## ordered Ge0.6Si0.4 (No. 119), neutral Si interstitial (Si_i), in the silicon-rich limit, using a cell of 30 atoms
PET-OMat-S (machine-learned potential) results
formation energy: 3.3 eV